an Al0.1875Ga0.8125As0.0625P0.9375/GaAsP (P content 37.5%) heterostructure (substrate: Al0.0625Ga0.9375P(001)) was studied in HSE06+SOC, where its conduction-band edge of GaAs0.625P0.375 above that of Al0.1875Ga0.8125As0.0625P0.9375 equals 0.095 eV, its valence-band edge of Al0.1875Ga0.8125As0.0625P0.9375 above that of GaAs0.625P0.375 equals -0.548 eV, its calculated band gap of Al0.1875Ga0.8125As0.0625P0.9375 equals 2.175 eV and its calculated band gap of GaAs0.625P0.375 equals 1.722 eV.

an In0.8125Ga0.1875As0.1875P0.8125/InAsP (P content 68.75%) heterostructure (substrate: InP(001)) was studied in HSE06+SOC, where its conduction-band edge of InAs0.3125P0.6875 above that of In0.8125Ga0.1875As0.1875P0.8125 equals -0.089 eV, its valence-band edge of In0.8125Ga0.1875As0.1875P0.8125 above that of InAs0.3125P0.6875 equals -0.085 eV, its calculated band gap of In0.8125Ga0.1875As0.1875P0.8125 equals 1.194 eV and its calculated band gap of InAs0.3125P0.6875 equals 1.020 eV.

a GaSb/InAlAs (In content 62.5%) heterostructure (substrate: GaSb(110)) was studied in HSE06+SOC, where its conduction-band edge of In0.625Al0.375As above that of GaSb equals -0.657 eV, its valence-band edge of GaSb above that of In0.625Al0.375As equals 0.704 eV, its calculated band gap of GaSb equals 0.593 eV and its calculated band gap of In0.625Al0.375As equals 0.641 eV.

Within a dielectric-dependent hybrid+SOC, BiSc0.5Lu0.5O3/PbTiO3 on PrScO3(001) (remark: this method failed a lab check: barrier for electrons) is found to have a conduction-band edge of PbTiO3 above that of BiSc0.5Lu0.5O3 of -0.963 eV.

BaSn0.25Ge0.75O3/La0.5Y0.5ScO3 on La0.5Y0.5ScO3(001) was studied in a dielectric-dependent hybrid+SOC (remark: this method failed a lab check: barrier for electrons), where its conduction-band edge of La0.5Y0.5ScO3 above that of BaSn0.25Ge0.75O3 equals 4.704 eV.

a β-(In0.125Ga0.875)2O3/β-AlGaO3 heterostructure (substrate: β-Ga2O3(001)) was studied in a dielectric-dependent hybrid+SOC, where its conduction-band edge of β-AlGaO3 above that of β-(In0.125Ga0.875)2O3 equals 1.065 eV, its calculated band gap of β-(In0.125Ga0.875)2O3 equals 4.863 eV and its calculated band gap of β-AlGaO3 equals 6.044 eV.

Within a dielectric-dependent hybrid+SOC, KTa0.25Nb0.75O3/Ba0.5Sr0.5Sn0.25Ti0.75O3 on Ba0.5Sr0.5Sn0.25Ti0.75O3(001) (remark: this method failed a lab check: barrier for electrons) is found to have a conduction-band edge of Ba0.5Sr0.5Sn0.25Ti0.75O3 above that of KTa0.25Nb0.75O3 of 0.555 eV.

Within HSE06+SOC, Al0.0625Ga0.9375As/GaAs0.25P0.75 on GaAs(001) is found to have a conduction-band edge of GaAs0.25P0.75 above that of Al0.0625Ga0.9375As of 0.117 eV, a valence-band edge of Al0.0625Ga0.9375As above that of GaAs0.25P0.75 of 0.159 eV, a calculated band gap of Al0.0625Ga0.9375As of 1.373 eV and a calculated band gap of GaAs0.25P0.75 of 1.650 eV.